Computed values

| crystal | space group | method | result |
|---|---|---|---|
| Y2NiZn3 | Pmm2, #25 | r²SCAN | electrons per atom (filled shells, Y 4d) 2.5; band centre from the Fermi level (filled shells, Y 4d) -2.03 eV; electrons per atom (filled shells, Ni 3d) 8.9; band centre from the Fermi level (filled shells, Ni 3d) -1.71 eV; electrons per atom (filled shells, Zn 3d) 9.9; band centre from the Fermi level (filled shells, Zn 3d) -7.32 eV |
| NaTi3F10 | Fdd2, #43 | r2SCAN+U | electrons per atom (filled shells, Ti 3d) 1.9; band centre from the valence band top (filled shells, Ti 3d) -3.67 eV; electrons per atom (filled shells, F 2p) 5.6; band centre from the valence band top (filled shells, F 2p) -5.84 eV |
| Pd4Cu3Ag | P4/mmm | r²SCAN | electrons per atom (filled shells, Pd 4d) 9.5; band centre from the Fermi level (filled shells, Pd 4d) -2.17 eV; electrons per atom (filled shells, Cu 3d) 9.8; band centre from the Fermi level (filled shells, Cu 3d) -1.86 eV; electrons per atom (filled shells, Ag 4d) 9.8; band centre from the Fermi level (filled shells, Ag 4d) -4.20 eV |
| Sr2Ni4InAs3 | P-4m2, #115 | r²SCAN | electrons per atom (filled shells, Ni 3d) 9.0; band centre from the Fermi level (filled shells, Ni 3d) -1.75 eV; electrons per atom (filled shells, In 5s) 1.4; band centre from the Fermi level (filled shells, In 5s) -5.93 eV; electrons per atom (filled shells, In 5p) 2.3; electrons per atom (filled shells, As 4s) 1.7 |
| MgAgAl3 | P21/m, #11 | r²SCAN | electrons per atom (filled shells, Ag 4d) 9.7; band centre from the Fermi level (filled shells, Ag 4d) -6.32 eV; electrons per atom (filled shells, Al 3p) 2.4; band centre from the Fermi level (filled shells, Al 3p) -3.95 eV |
| caesium trivanadate (CsV3O8) | P21/m, #11 | r²SCAN | electrons per atom (filled shells, Cs 5p) 6.0; band centre from the valence band top (filled shells, Cs 5p) -5.56 eV; electrons per atom (filled shells, V 3d) 2.9; band centre from the valence band top (filled shells, V 3d) -3.12 eV; electrons per atom (filled shells, O 2p) 4.7; band centre from the valence band top (filled shells, O 2p) -2.21 eV |
| K2LiIn3I6 | C2/m, #12 | r2SCAN+rVV10 | electrons per atom (filled shells, K 3p) 6.0; band centre from the valence band top (filled shells, K 3p) -13.59 eV; electrons per atom (filled shells, In 5s) 2.0; band centre from the valence band top (filled shells, In 5s) -2.84 eV; electrons per atom (filled shells, In 5p) 1.0; electrons per atom (filled shells, I 5p) 5.5 |
| Zr4CoZn | P4/mcc, #124 | r²SCAN | electrons per atom (filled shells, Zr 4d) 3.2; band centre from the Fermi level (filled shells, Zr 4d) -1.43 eV; electrons per atom (filled shells, Co 3d) 7.9; band centre from the Fermi level (filled shells, Co 3d) -1.98 eV; electrons per atom (filled shells, Zn 3d) 9.9; band centre from the Fermi level (filled shells, Zn 3d) -7.29 eV |
| W3MoTe4Se4 | P-6m2, #187 | r2SCAN+rVV10 | electrons per atom (filled shells, Te 5p) 4.1; band centre from the valence band top (filled shells, Te 5p) -3.31 eV; electrons per atom (filled shells, Se 4p) 4.2; band centre from the valence band top (filled shells, Se 4p) -3.92 eV |
| Ba6PdAgAu2 | R3 | r²SCAN | electrons per atom (filled shells, Ba 5p) 6.0; band centre from the Fermi level (filled shells, Ba 5p) -14.45 eV; electrons per atom (filled shells, Pd 4d) 9.7; band centre from the Fermi level (filled shells, Pd 4d) -2.88 eV; electrons per atom (filled shells, Ag 4d) 9.9; band centre from the Fermi level (filled shells, Ag 4d) -5.06 eV |
| Mn3Zn2N | P4132, #213 | r²SCAN | electrons per atom (filled shells, Mn 3d) 5.7; band centre from the Fermi level (filled shells, Mn 3d) -2.96 eV; electrons per atom (filled shells, Zn 3d) 10; band centre from the Fermi level (filled shells, Zn 3d) -7.80 eV; electrons per atom (filled shells, N 2p) 4.4; band centre from the Fermi level (filled shells, N 2p) -5.72 eV |
| yttrium monosilicate (Y2SiO5) | Pnma, #62 | r²SCAN | electrons per atom (filled shells, Y 4d) 1.1; band centre from the valence band top (filled shells, Y 4d) -3.02 eV; electrons per atom (filled shells, Si 3p) 0.9; band centre from the valence band top (filled shells, Si 3p) -4.73 eV; electrons per atom (filled shells, O 2p) 5.0; band centre from the valence band top (filled shells, O 2p) -2.62 eV |
| IrPdZn4 | C2/m, #12 | r²SCAN | electrons per atom (filled shells, Ir 5d) 8.6; band centre from the Fermi level (filled shells, Ir 5d) -2.55 eV; electrons per atom (filled shells, Pd 4d) 9.6; band centre from the Fermi level (filled shells, Pd 4d) -3.35 eV; electrons per atom (filled shells, Zn 3d) 10; band centre from the Fermi level (filled shells, Zn 3d) -7.59 eV |
| Rb2K3BaBr6 | C2/m, #12 | r2SCAN+rVV10 | electrons per atom (filled shells, Br 4p) 5.8; band centre from the Fermi level (filled shells, Br 4p) -6.02 eV |
| VCuAu | P4/nmm, #129 | r²SCAN | electrons per atom (filled shells, V 3d) 3.9; band centre from the Fermi level (filled shells, V 3d) -1.57 eV; electrons per atom (filled shells, Cu 3d) 9.8; band centre from the Fermi level (filled shells, Cu 3d) -2.77 eV; electrons per atom (filled shells, Au 5d) 9.6; band centre from the Fermi level (filled shells, Au 5d) -5.36 eV |
| C20H18 | C2 | r2SCAN+rVV10 | electrons per atom (filled shells, C 2p) 3.1; band centre from the valence band top (filled shells, C 2p) -5.22 eV; electrons per atom (filled shells, H 1s) 0.7; band centre from the valence band top (filled shells, H 1s) -5.76 eV |
| Gd3YV4O16 | C222, #21 | r²SCAN | electrons per atom (filled shells, V 3d) 2.9; band centre from the valence band top (filled shells, V 3d) -2.97 eV; electrons per atom (filled shells, O 2p) 4.8; band centre from the valence band top (filled shells, O 2p) -1.90 eV |
| SrNiS2 | P4/nmm, #129 | r²SCAN | electrons per atom (filled shells, Ni 3d) 8.6; band centre from the Fermi level (filled shells, Ni 3d) -2.39 eV; electrons per atom (filled shells, S 3p) 5.0; band centre from the Fermi level (filled shells, S 3p) -3.44 eV |
| Cu2HgSnTe4 | I-42m | r2SCAN+rVV10 | electrons per atom (filled shells, Sn 5p) 2.2; electrons per atom (filled shells, Te 5s) 1.8; band centre from the Fermi level (filled shells, Te 5s) -11.82 eV; electrons per atom (filled shells, Te 5p) 4.6; band centre from the Fermi level (filled shells, Te 5p) -3.26 eV |
| La2ZnSe | Cmcm, #63 | r2SCAN+rVV10 | electrons per atom (filled shells, La 5d) 2.3; band centre from the Fermi level (filled shells, La 5d) -2.08 eV; electrons per atom (filled shells, La 4f) 0.2; band centre from the Fermi level (filled shells, La 4f) -1.86 eV; electrons per atom (filled shells, Zn 3d) 9.9; band centre from the Fermi level (filled shells, Zn 3d) -7.13 eV |
| Ca2Ni3PtSn4 | P-4m2, #115 | r²SCAN | electrons per atom (filled shells, Sn 5p) 3.1; band centre from the Fermi level (filled shells, Sn 5p) -3.11 eV |
| LiBa4Pu3O12 | C2/m, #12 | r2SCAN+U | electrons per atom (filled shells, Ba 5p) 5.9; band centre from the valence band top (filled shells, Ba 5p) -11.95 eV; electrons per atom (filled shells, Pu 6d) 1.6; band centre from the valence band top (filled shells, Pu 6d) -3.74 eV; electrons per atom (filled shells, Pu 5f) 4.8; band centre from the valence band top (filled shells, Pu 5f) -1.83 eV |
| PrLuO3 | Pnma | r²SCAN | electrons per atom (filled shells, Pr 5d) 1.2; band centre from the valence band top (filled shells, Pr 5d) -2.37 eV; electrons per atom (filled shells, Lu 5d) 1.2; band centre from the valence band top (filled shells, Lu 5d) -2.49 eV; electrons per atom (filled shells, Lu 4f) 14; band centre from the valence band top (filled shells, Lu 4f) -1.39 eV |
| Sc6Cu5 | Immm, #71 | r²SCAN | electrons per atom (filled shells, Sc 3d) 1.9; band centre from the Fermi level (filled shells, Sc 3d) -1.76 eV; electrons per atom (filled shells, Cu 3d) 9.7; band centre from the Fermi level (filled shells, Cu 3d) -3.48 eV |
| LiSc3I8 | R-3m, #166 | r2SCAN+rVV10 | electrons per atom (filled shells, Sc 3d) 1.8; band centre from the Fermi level (filled shells, Sc 3d) -3.21 eV; electrons per atom (filled shells, I 5p) 5.4; band centre from the Fermi level (filled shells, I 5p) -4.41 eV |
| La2CeYN4 | P2/m, #10 | r²SCAN | electrons per atom (filled shells, Ce 4f) 0.9; band centre from the Fermi level (filled shells, Ce 4f) -1.73 eV; electrons per atom (filled shells, Y 4d) 1.4; band centre from the Fermi level (filled shells, Y 4d) -2.62 eV; electrons per atom (filled shells, N 2p) 4.0; band centre from the Fermi level (filled shells, N 2p) -2.63 eV |
| YNiRhSn | F-43m, #216 | r²SCAN | electrons per atom (filled shells, Y 4d) 2.3; band centre from the Fermi level (filled shells, Y 4d) -2.83 eV; electrons per atom (filled shells, Ni 3d) 8.9; band centre from the Fermi level (filled shells, Ni 3d) -1.82 eV; electrons per atom (filled shells, Rh 4d) 8.5; band centre from the Fermi level (filled shells, Rh 4d) -2.46 eV |
| Y3GaSi3 | Imm2 | r²SCAN | electrons per atom (filled shells, Y 4d) 2.2; band centre from the Fermi level (filled shells, Y 4d) -2.14 eV; electrons per atom (filled shells, Ga 4s) 1.0; band centre from the Fermi level (filled shells, Ga 4s) -7.72 eV; electrons per atom (filled shells, Ga 4p) 2.3; band centre from the Fermi level (filled shells, Ga 4p) -3.64 eV |
| NbPd6Sb | P4/mmm, #123 | r²SCAN | electrons per atom (filled shells, Nb 4d) 3.9; band centre from the Fermi level (filled shells, Nb 4d) -3.50 eV; electrons per atom (filled shells, Pd 4d) 9.3; band centre from the Fermi level (filled shells, Pd 4d) -3.40 eV; electrons per atom (filled shells, Sb 5s) 1.6; band centre from the Fermi level (filled shells, Sb 5s) -10.06 eV |
| Y3ZnSi3 | Imm2 | r²SCAN | electrons per atom (filled shells, Y 4d) 2.2; band centre from the Fermi level (filled shells, Y 4d) -2.05 eV; electrons per atom (filled shells, Zn 3d) 9.9; band centre from the Fermi level (filled shells, Zn 3d) -7.72 eV; electrons per atom (filled shells, Si 3p) 3.2; band centre from the Fermi level (filled shells, Si 3p) -3.01 eV |
| AuInGa2 | R3m, #160 | r²SCAN | electrons per atom (filled shells, Au 5d) 9.5; band centre from the Fermi level (filled shells, Au 5d) -5.35 eV; electrons per atom (filled shells, In 5s) 1.2; band centre from the Fermi level (filled shells, In 5s) -4.78 eV; electrons per atom (filled shells, In 5p) 1.6; band centre from the Fermi level (filled shells, In 5p) -4.20 eV |
| Ca2Co | C2/m | r2SCAN+rVV10 | electrons per atom (filled shells, Co 3d) 8.0; band centre from the Fermi level (filled shells, Co 3d) -2.17 eV |